DFT results

At the r2SCAN level, Sc3Pt2Ga9 (#71) shows an occupation n_4p per Ga atom of 2.3 and a normalized first moment of the occupied Ga 4p projected density of states about EF of -3.95 eV. According to r2SCAN, orthorhombic strontium digermanide has an occupation n_4s per Ge atom of 1.6, an occupied Ge 4s band center relative to the valence band maximum of -7.57 eV, an occupation n_4p per Ge atom of 3.0 and an occupied Ge 4p band center relative to the valence band maximum of -2.36 eV. At the r2SCAN level, Ti5CO2N2 (#166) shows an occupation n_2p per N atom of 4.2 and a normalized first moment of the occupied N 2p projected density of states about EF of -5.76 eV. According to r2SCAN+rVV10, LiPb2SbSe4 (Imma) has an occupation n_6s per Pb atom of 1.9, a normalized first moment of the occupied Pb 6s projected density of states about EF of -7.68 eV, an occupation n_6p per Pb atom of 1.6, an occupation n_5s per Sb atom of 1.9, a normalized first moment of the occupied Sb 5s projected density of states about EF of -8.84 eV and an occupation n_5p per Sb atom of 2.4. At the r2SCAN level, BaLaSn3 (Cmcm) shows an occupation n_5s per Sn atom of 1.5, a normalized first moment of the occupied Sn 5s projected density of states about EF of -7.39 eV, an occupation n_5p per Sn atom of 3.0 and a normalized first moment of the occupied Sn 5p projected density of states about EF of -2.34 eV. At the r2SCAN+rVV10 level, Cs2CeThSe4 (P2/m) shows an occupation n_5p per Cs atom of 6.0, a normalized first moment of the occupied Cs 5p projected density of states about EF of -10.45 eV, an occupation n_5d per Ce atom of 1.8, an occupation n_4f per Ce atom of 1.3, a normalized first moment of the occupied Ce 4f projected density of states about EF of -0.89 eV and an occupation n_6d per Th atom of 2.4. According to r2SCAN, Ba3EuIr2O9 (#15) has an occupation n_5d per Ir atom of 6.5, a normalized first moment of the occupied Ir 5d projected density of states about EF of -4.33 eV, an occupation n_2p per O atom of 4.9 and a normalized first moment of the occupied O 2p projected density of states about EF of -3.58 eV. According to r2SCAN, La4ScAg (#123) has an occupation n_4d per Ag atom of 9.7 and a normalized first moment of the occupied Ag 4d projected density of states about EF of -5.04 eV.